Computed values

Formula & Space group & Method & Current-weighted electron mean free path at 300 K [nm] & Conductivity spin polarization (σ_maj − σ_min)/(σ_maj + σ_min) [%] \\
\hline
cubic CoPd7 & Fm-3m & DFT-PBEsol & 33 & 80 \\
orthorhombic MnB & Cmcm & DFT-PBEsol & 5.2 & -2 \\
cubic Mn9Co7 & Pm-3m & DFT-PBEsol & 19 & -32 \\
cubic CrIr3 & Pm-3m & DFT-PBEsol & 8.9 & 13 \\